r²SCAN+U predicts that Y2MgNiO6 (P21/c) has an average Bader volume of Y of 11.9 Å^3, an average Bader volume of Mg of 4.3 Å^3, an average Bader volume of Ni of 6.5 Å^3 and an average Bader volume of O of 12.0 Å^3.
r²SCAN+U predicts that RuCuF$_6$ (P$\bar{1}$, #2) has a local magnetic moment on Cu of 0.78 μB and a local magnetic moment on Ru of 1.17 μB.
r²SCAN+rVV10 predicts that ZnYCl$_5$ (C2/c, #15) has an E(VB) − E(VB−1) of 0.00 eV.
r2SCAN gives Li2PbCdF8 (Cmmm) a calculated minimum direct band gap of 3.25 eV and a calculated band gap including spin-orbit coupling of 2.67 eV.